DFT results

Within r2SCAN, SrPbTi2O6 (Fm-3m, #225) is found to have a mean atomic volume of 12.1 A^3/atom.

VMn2Co3Ge2Si (Amm2, #38) was studied in r2SCAN, where its formation enthalpy equals -0.35 eV/atom.